DFT results

* NiRu₂W (space group P4/mmm, no. 123): LDA mean density of states in a window of roughly ±0.2 eV centred on EF 0.614 states/eV per atom, mean Fermi velocity ⟨vF⟩ 4.467 10⁵ m/s
* SnScMg₂ (space group P4/mmm, no. 123), (001) in-plane biaxial strain of -1.2%: WC mean density of states in a window of roughly ±0.2 eV centred on EF 0.369 states/eV per atom, mean Fermi velocity ⟨vF⟩ 6.491 10⁵ m/s, strain energy per atom 2.985 meV/atom, mean in-plane stress (negative in compression) -1.904 GPa
* A15 SnZr₃: PBEsol mean density of states in a window of roughly ±0.2 eV centred on EF 1.378 states/eV per atom, polycrystalline shear modulus in the Voigt-Reuss-Hill approximation 42.89 GPa, aggregate Young's modulus Y (VRH) 114.1 GPa, elastic constant C11 201.3 GPa, elastic constant C12 66.84 GPa, elastic constant C44 31.49 GPa
* Sn₄AuPd (space group P4/mmm, no. 123): HSE06 mean density of states in a window of roughly ±0.2 eV centred on EF 0.378 states/eV per atom
* InTi₆Ge (space group P-6m2, no. 187): WC mean density of states in a window of roughly ±0.2 eV centred on EF 0.859 states/eV per atom
* CuAuLu₂Ge₂ (space group P3m1, no. 156), lattice fixed to that of Y₂AuCuGe₂: PBEsol mean density of states in a window of roughly ±0.2 eV centred on EF 0.186 states/eV per atom, intraband plasma frequency ωp (isotropic average) 1.855 eV, basal-plane Drude plasma energy ħω_p 2.106 eV, bulk resistivity × MFP, directional mean 67.06 10⁻¹⁶ Ω m², ρλ figure of merit for basal-plane transport 54.44 10⁻¹⁶ Ω m²
* IrNbW₂ (space group Ama2, no. 40): PBEsol mean density of states in a window of roughly ±0.2 eV centred on EF 1.004 states/eV per atom, polycrystalline shear modulus in the Voigt-Reuss-Hill approximation 130.5 GPa, aggregate Young's modulus Y (VRH) 341.8 GPa, Poisson's ratio (Hill) 0.310, polycrystalline longitudinal sound velocity 5.248 km s⁻¹, polycrystalline transverse sound velocity 2.755 km s⁻¹
* RuPtZnAl (space group F-43m): r2SCAN mean density of states in a window of roughly ±0.2 eV centred on EF 0.276 states/eV per atom, mean Fermi velocity ⟨vF⟩ 8.319 10⁵ m/s, intraband plasma frequency ωp (isotropic average) 6.127 eV, bulk resistivity × MFP, directional mean 11.21 10⁻¹⁶ Ω m²